Computed values

Compound & System & Theory & Remark & Result \\
\hline
V_Ga near the interface of SiO2 on polar GaN surfaces & 0.6 Å into the GaN from interface 1, the Ga face, (0001), of GaN against SiO2, at a site bonded to 3 N + 1 O & HISS & one site in one model; a metastable level in HSE06; includes a wider rearrangement of the stack; the carrier is trapped on other atoms nearby; not converged with the cell's size; the same calculation in HSE06 missed its lab check & transition level above valence band of GaN (+3/+2) 1.88 eV \\
an N dangling bond (backed by three Ga) with S in place of the N near the interface of Si3N4 on the polar faces of GaN & 1.0 Å into the GaN from interface 2, the N face, (000-1), of GaN against Si3N4 & HISS & one site in one model; a metastable level in HSE06; the carrier is trapped on other atoms nearby; the same calculation in HSE06 missed its lab check & transition level above valence band of GaN (+1/0) 1.25 eV \\